Calculated properties

amorphous HfO2 with 6.7 OH per nm², HfCl4 adsorbed on a full inhibitor layer of octylphosphonic acid (bound by OctPO3H2 + OH* → PC8H17O3* + H* + H2O; 5.0 per nm²), less one molecule per cell,, 1.19 nm² cell by r2SCAN+rVV10 (remark: not checked against measurements; includes a rearrangement of the surface; one patch of a glass that a learned potential made; the reference layer relaxed to a lower form) → E_ads of the molecule (negative = bound) -1.62 eV
amorphous SiO2 with 4.1 OH per nm², Mo(CO)6 adsorbed on a full inhibitor layer of octylphosphonic acid (bound by OctPO3H2 + OH* → PC8H18O3* + H2O; 4.1 per nm²), less one molecule per cell,, 1.45 nm² cell by HSE06-D3(BJ)//r2SCAN+rVV10 (remark: not checked against measurements; one patch of a glass that a learned potential made; the reference layer relaxed to a lower form; the slab has a lower form) → E_ads of the molecule (negative = bound) -0.51 eV
bare Ru(0001) surface, H2O adsorbed on a full inhibitor layer of chlorotrimethylsilane (bound by SiMe3Cl → SiC3H8Cl* + ½ H2; 2.5 per nm²), supercell area of 1.57 nm² by RPBE//r2SCAN+rVV10 (remark: r2SCAN+rVV10 missed its lab check on layers' densities and losses; includes a rearrangement of the surface; some of the layer's molecules broke further as it was packed) → E_ads of the molecule (negative = bound) 0.09 eV
bare Ir(111) surface, MoF6 adsorbed, supercell area of 1.02 nm² by r2SCAN+rVV10 (remark: the adsorbed molecule has a nearly broken bond) → E_ads of the molecule (negative = bound) -1.00 eV
clean TiN (100) facet, MoCl5 adsorbed on a full inhibitor layer of phenol (bound by phenol → C6H5O* + ½ H2; 5.6 per nm²), less one molecule per cell,, supercell area of 1.78 nm² by optB88-vdW//r2SCAN+rVV10 (remark: not checked against measurements; its electronic state is in doubt; the adsorbed precursor has a lower state, perhaps behind a barrier; the adsorbed precursor is ionized, so this holds only at about one per cell) → E_ads of the molecule (negative = bound) -1.90 eV
a-Si3N4 with 4.3 NH2/nm² and 4.3 NH/nm², (1,3-cyclohexadiene)(methylcyclopentadienyl)iridium adsorbed, supercell area of 1.16 nm² by HSE06-D3(BJ)//r2SCAN+rVV10 (remark: not checked against measurements; one patch of a glass that a learned potential made; the slab has a lower form) → E_ads of the molecule (negative = bound) -1.07 eV
bare Cu(111) surface, (benzene)(1,3-cyclohexadiene)ruthenium adsorbed, supercell area of 0.88 nm² by rev-vdW-DF2//r2SCAN+rVV10 (remark: this method missed its lab check on desorption) → E_ads of the molecule (negative = bound) -0.67 eV
adsorbate-free (010) face of NiSi (Miller indices referred to the Pnma cell with b shortest), (cyclopentadienyl)tris(dimethylamido)hafnium adsorbed, supercell area of 1.13 nm² by rev-vdW-DF2//r2SCAN+rVV10 (remark: not checked against measurements; the slab has a lower form) → E_ads of the molecule (negative = bound) -1.83 eV
0.50 ML O/W(110) in the (2×1) phase (3-fold hollow sites), MoOCl4 adsorbed, supercell area of 1.13 nm² by r2SCAN+rVV10 (remark: not checked against measurements; a structure isn't fully relaxed; includes a rearrangement of the surface) → E_ads of the molecule (negative = bound) -2.95 eV
amorphous Al2O3 film surface with an areal OH density of 7.2/nm², MoCl5 adsorbed on a full inhibitor layer of trimethoxy(phenyl)silane (bound by SiPh(OMe)3 + H* → SiC8H11O2* + CH4O; 1.8 per nm²), less one molecule per cell,, supercell area of 1.11 nm² by HSE06-D3(BJ)//r2SCAN+rVV10 (remark: not checked against measurements; one patch of a glass that a learned potential made; the slab has a lower form) → E_ads of the molecule (negative = bound) -1.80 eV
model Ru native oxide: disordered RuO2 overlayer on Ru(0001), 3.8 OH per nm², tetrakis(dimethylamido)hafnium adsorbed on a full inhibitor layer of pyridine (bound by pyridine → pyridine*; 1.9 per nm²), less one molecule per cell,, supercell area of 1.57 nm² by optB88-vdW//r2SCAN+rVV10 (remark: not checked against measurements; its electronic state is in doubt; one patch of a glass that a learned potential made) → E_ads of the molecule (negative = bound) -2.14 eV
bare TaN(100), cubic phase, distorted, acetylacetone (enol) adsorbed, supercell area of 1.54 nm² by r2SCAN+rVV10 (remark: not checked against measurements; a structure isn't fully relaxed; the ideal slab's distortion is peculiar to this cell) → E_ads of the molecule (negative = bound) -3.48 eV